Simulation summary

## ordered GeSe0.75S0.25 (space group P-1, No. 2), Zn at an interstitial site (Zn_i), an ordered alloy, with the pure elements as reservoirs
HSE06 results
remark: a lower state may be missing; not checked against measurements
defect formation energy E^f for a mid-gap Fermi level: 0.78 eV
most stable charge state with the Fermi level at midgap: 2 e
charge-state +2 formation energy (EF at the VB maximum): -0.68 eV
charge-state 0 formation energy (EF at the VB maximum): 0.86 eV

## ordered Mg0.5Zn0.5O (space group Pmc2_1, No. 26), substitutional Ga impurity at the Mg site (Ga_Mg), an ordered alloy, with the pure elements as reservoirs
rev-vdW-DF2 with HSE06 band edges results
remark: not checked against measurements
defect formation energy E^f for a mid-gap Fermi level: 0.80 eV
most stable charge state with the Fermi level at midgap: 1 e

## luzonite Ga0.75Al0.25As (space group P-43m, No. 215), substitutional O impurity at the As site (O_As), an ordered alloy, with the pure elements as reservoirs
rev-vdW-DF2 with HSE06 band edges results
remark: not checked against measurements
defect formation energy E^f for a mid-gap Fermi level: -1.20 eV
most stable charge state with the Fermi level at midgap: 1 e

## α-bismuth telluride, Ti at an interstitial site (Ti_i), with the pure elements as reservoirs
rev-vdW-DF2 with HSE06 band edges results
remark: a lower state may be missing; not checked against measurements
defect formation energy E^f for a mid-gap Fermi level: -0.16 eV
most stable charge state with the Fermi level at midgap: 3 e

## BiSbTe3 (space group P2/m), Ru on Bi's site, an ordered alloy, with the pure elements as reservoirs
rev-vdW-DF2 with HSE06 band edges results
remark: an unsure finite-size correction; not checked against measurements
defect formation energy E^f for a mid-gap Fermi level: 1.13 eV
most stable charge state with the Fermi level at midgap: -1 e

## ordered Mg0.75Cd0.25Te (space group P-43m, No. 215), substitutional Cu impurity at the Mg site (Cu_Mg), an ordered alloy, with the pure elements as reservoirs
HSE06 results
remark: not checked against measurements
defect formation energy E^f for a mid-gap Fermi level: 1.95 eV
most stable charge state with the Fermi level at midgap: -1 e
charge-state +1 formation energy (EF at the VB maximum): 2.54 eV
charge-state 0 formation energy (EF at the VB maximum): 2.60 eV
charge-state -1 formation energy (EF at the VB maximum): 3.33 eV

## AlSb (space group F-43m), interstitial Pt, with the pure elements as reservoirs
rev-vdW-DF2 with HSE06 band edges results
remark: a lower state may be missing; not checked against measurements
defect formation energy E^f for a mid-gap Fermi level: 0.68 eV
most stable charge state with the Fermi level at midgap: 0.00 e

## galena (PbS) (space group Fm-3m), Al on Pb's site, with the pure elements as reservoirs
HSE06 results
remark: not checked against measurements
defect formation energy E^f for a mid-gap Fermi level: -0.93 eV
most stable charge state with the Fermi level at midgap: 1 e
charge-state +1 formation energy (EF at the VB maximum): -1.33 eV

## InAl3As4 (space group P-43m), interstitial Co, an ordered alloy, with the pure elements as reservoirs
rev-vdW-DF2 with HSE06 band edges results
remark: a lower state may be missing; not checked against measurements
defect formation energy E^f for a mid-gap Fermi level: 2.15 eV
most stable charge state with the Fermi level at midgap: 1 e

## Al3 N4 Y1 (space group Cm, No. 8), substitutional Ag impurity at the Al site (Ag_Al), an ordered alloy, on the 2a site with 4 N neighbours at a mean 1.96 Å, with the pure elements as reservoirs
r2SCAN with HSE06 band edges results
remark: not checked against measurements
defect formation energy E^f for a mid-gap Fermi level: 5.31 eV
most stable charge state with the Fermi level at midgap: -2 e

## zinc orthostannate (space group P4_122, No. 91), substitutional Sc impurity at the Sn site (Sc_Sn), with the pure elements as reservoirs
rev-vdW-DF2 with HSE06 band edges results
remark: not checked against measurements
defect formation energy E^f for a mid-gap Fermi level: -3.23 eV
most stable charge state with the Fermi level at midgap: -1 e

## rhombohedral BTO (space group R3m, No. 160), substitutional Ta impurity at the Ba site (Ta_Ba), with the pure elements as reservoirs
HSE06 results
remark: a hybrid suits this metal reservoir poorly; not checked against measurements
defect formation energy E^f for a mid-gap Fermi level: 0.68 eV
most stable charge state with the Fermi level at midgap: 3 e
charge-state +3 formation energy (EF at the VB maximum): -5.55 eV
charge-state +2 formation energy (EF at the VB maximum): -2.28 eV

## ordered Ga0.875Al0.125As (space group F-43m, No. 216), substitutional I impurity at the As site (I_As), an ordered alloy, on the 16e site with 1 Al + 3 Ga neighbours at a mean 2.45 Å, with the pure elements as reservoirs
r2SCAN with HSE06 band edges results
remark: not checked against measurements
defect formation energy E^f for a mid-gap Fermi level: 1.90 eV
most stable charge state with the Fermi level at midgap: 2 e

## Al8SbAs7 (space group F-43m), B on As's site, an ordered alloy, on the 4b site with 4 Al neighbours at a mean 2.48 Å, with the pure elements as reservoirs
r2SCAN with HSE06 band edges results
remark: not checked against measurements
defect formation energy E^f for a mid-gap Fermi level: 3.38 eV
most stable charge state with the Fermi level at midgap: -2 e

## quartz-type germania, substitutional Pt impurity at the Ge site (Pt_Ge), with the pure elements as reservoirs
r2SCAN with HSE06 band edges results
remark: not checked against measurements
defect formation energy E^f for a mid-gap Fermi level: 6.89 eV
most stable charge state with the Fermi level at midgap: 0.00 e

## ordered ZnSe0.25S0.75 (space group P-43m, No. 215), substitutional Mg impurity at the Zn site (Mg_Zn), an ordered alloy, with the pure elements as reservoirs
rev-vdW-DF2 with HSE06 band edges results
remark: not checked against measurements
defect formation energy E^f for a mid-gap Fermi level: -1.14 eV
most stable charge state with the Fermi level at midgap: 0.00 e

## rhombohedral perovskite LAO, Pd at an interstitial site (Pd_i), with the pure elements as reservoirs
rev-vdW-DF2 with HSE06 band edges results
remark: a lower state may be missing; not checked against measurements
defect formation energy E^f for a mid-gap Fermi level: 6.85 eV
most stable charge state with the Fermi level at midgap: 2 e

## zinc-blende cadmium telluride (space group F-43m, No. 216), substitutional Sb impurity at the Cd site (Sb_Cd), with the pure elements as reservoirs
r2SCAN+rVV10 with HSE06 band edges results
remark: not checked against measurements
defect formation energy E^f for a mid-gap Fermi level: 1.96 eV
most stable charge state with the Fermi level at midgap: 1 e

## cuprite (copper(I) oxide), substitutional Pb impurity at the Cu site (Pb_Cu), with the pure elements as reservoirs
HSE06 results
remark: not checked against measurements
defect formation energy E^f for a mid-gap Fermi level: 1.39 eV
most stable charge state with the Fermi level at midgap: 1 e
charge-state +1 formation energy (EF at the VB maximum): 0.37 eV
charge-state 0 formation energy (EF at the VB maximum): 1.72 eV

## bromellite (beryllium oxide), substitutional Sr impurity at the Be site (Sr_Be), with the pure elements as reservoirs
rev-vdW-DF2 with HSE06 band edges results
remark: not converged with the cell's size; not checked against measurements
defect formation energy E^f for a mid-gap Fermi level: 5.66 eV
most stable charge state with the Fermi level at midgap: 0.00 e

## ordered Mg0.25Zn0.75Se (space group P-43m, No. 215), C at an interstitial site (C_i), an ordered alloy, with the pure elements as reservoirs
HSE06 results
remark: a lower state may be missing; not checked against measurements
defect formation energy E^f for a mid-gap Fermi level: 5.56 eV
most stable charge state with the Fermi level at midgap: 1 e
charge-state +2 formation energy (EF at the VB maximum): 3.75 eV
charge-state +1 formation energy (EF at the VB maximum): 4.25 eV
charge-state 0 formation energy (EF at the VB maximum): 5.61 eV
charge-state -1 formation energy (EF at the VB maximum): 7.62 eV

## Al7BN8 (space group Cm), Bi on Al's site, an ordered alloy, on the 4b site with 4 N neighbours at a mean 1.88 Å, with the pure elements as reservoirs
rev-vdW-DF2 with HSE06 band edges results
remark: not checked against measurements
defect formation energy E^f for a mid-gap Fermi level: 7.01 eV
most stable charge state with the Fermi level at midgap: 0.00 e

## B1 lead selenide, substitutional Fe impurity at the Pb site (Fe_Pb), with the pure elements as reservoirs
rev-vdW-DF2 with HSE06 band edges results
remark: not checked against measurements
defect formation energy E^f for a mid-gap Fermi level: 1.94 eV
most stable charge state with the Fermi level at midgap: 0.00 e

## ceria (cerium dioxide) (space group Fm-3m, No. 225), substitutional Cr impurity at the Ce site (Cr_Ce), with the pure elements as reservoirs
r2SCAN with HSE06 band edges results
remark: not checked against measurements
defect formation energy E^f for a mid-gap Fermi level: 6.62 eV
most stable charge state with the Fermi level at midgap: 2 e